Calculations on the cell's unreacted Si-H bonds (9, held in place) around the step SiH3CH3(g) → SiH2CH3* + H* (at two bonded surface atoms (bare Si and bare Si)) on H/Si(110) (H-capped everywhere but the reacting site) (cell area 1.3 nm²) with PBEsol Born charges (remark: not checked against measurements; the product may have lower forms; rough, from few k-points) yield a summed infrared intensity of their stretches (after the step, field normal to the surface) of 56 km/mol.

With PBEsol Born charges, we obtain for the cell's unreacted O-H bonds (2, held in place) around the step O-H* + Si(nPr)(OMe)3 → O-Si(nPr)(OMe)2* + MeOH on hydroxylated (101) face of α-cristobalite SiO2 with 4.9 OH nm⁻² present as single silanols (cell area 1.6 nm²) (remark: not checked against measurements; rough, from few k-points) a summed infrared intensity of their stretches (before the step, field normal to the surface) of 12 km/mol.